Calculated properties

Y on La's site next to Y on La's site in hexagonal La2O3 (P-3m1) (charge -1, spin 1/2, about C1 symmetry, nucleus: La with 7 O at 2.36 to 2.89 Å, 3.73 Å from the atom with the most spin) was studied in HSE06 (remark: the defect's images may have set the spin's place; the isotropic part lacks core polarization), where its isotropic HFCC for lanthanum-139 equals -15.5 MHz and its anisotropic ¹³⁹La hyperfine coupling constant b (A∥ = a + 2b) equals 3.14 MHz.